{"formula": "SiHCl3/OH:4H-SiC(0001), with each top-layer Si bonded to a single OH", "case": "coverage 1.02 per nm², intact", "xc": "r2SCAN+rVV10", "remark": "not checked against measurements; an idealized termination", "binding energy to the surface (negative if bound) [eV]": -0.37}